Co$_2$PdPt [Pmmm, #47], (110) slab, t$_{film}$ = 4.4 Å by DFT-PBEsol → magnetic moment per atom 1.2 μB/atom
CoFe$_2$, (001) thin film, around 12 Å thick, {110} surface in the parent cubic setting by DFT-PBE → magnetic moment per atom 2.3 μB/atom